First-principles data

RbCuF5 (P4/mmm) by r²SCAN → elongation of the Wulff polyhedron 1.29, flatness of the Wulff polyhedron 1, largest {hkl} Wulff area fraction 29 %, surface energy weighted by Wulff facet area fractions 0.227 J m-2, formation energy of a 5 nm nanoparticle -1.850 eV/atom, degree of sphericity of the equilibrium crystal habit 0.95
hexagonal Sc$_3$Rh$_3$SiP$_2$ (P$\bar{6}$2m) by r²SCAN → elongation of the Wulff polyhedron 1, flatness of the Wulff polyhedron 1.02, largest {hkl} Wulff area fraction 67 %, surface energy weighted by Wulff facet area fractions 1.621 J m-2, formation energy of a 5 nm nanoparticle -1.194 eV/atom, degree of sphericity of the equilibrium crystal habit 0.94